rMS-RPBEl predicts that TiCrIr6 intermetallic [P4/mmm] has a net moment of 0.1 μB/atom.